DFT results

Crystal	System	Method	Remark	Ionisation energy [eV]
Bi$_{2}$Te$_{3}$	two-dimensional (2D) nanosheet, biaxially strained in plane by -1%	DFT-PBE	doubtful: the k-points may have missed a band edge, or a crossing of bands	5.4
ordered GeTe$_{0.5}$Se$_{0.5}$	two-dimensional (2D) nanosheet, uniaxial ε = +1% along the shortest lattice translation	HSE06@PBE	doubtful	4.6
Sn3MgO4	sheet, +0.75% biaxial strain in its plane	TPSS	doubtful	4.7
BiSbI6	sheet, +1.6% biaxial strain in its plane	DFT (LDA)	-	6.4
V$_{2}$MoO$_{8}$	two-dimensional (2D) nanosheet, uniaxial ε = +1% along the shortest lattice translation	DFT (LDA)	doubtful	8.7
ordered W$_{0.5}$Mo$_{0.5}$Se$_{2}$	two-dimensional (2D) nanosheet	DFT-PBEsol	-	5.3
WMoSe$_{3}$Te	two-dimensional (2D) nanosheet, uniaxially strained in-plane by +1.5%, normal to a shortest lattice vector, remaining dimensions unchanged	HSE06@PBE	doubtful	5.4
CdTeMoO6	sheet	PBE0@PBE	-	9.3
ScSbTe3	sheet	DFT-PBE	-	5.1
V2S3Se	sheet, +4% biaxial strain in its plane	r²SCAN+rVV10	doubtful	6.0
MgPbO$_{2}$	two-dimensional (2D) nanosheet	PBE+D3	doubtful	4.0
InGaSeTe	two-dimensional (2D) nanosheet	rSCAN	doubtful	5.3